Computed values

[r2SCAN, with a core hole] CoNbO4 [C2/m], element: Nb: mean Nb 3d5/2 binding energy with a core hole = 205.25 eV, range of the Nb 3d5/2 binding energies over the sites = 0.00 eV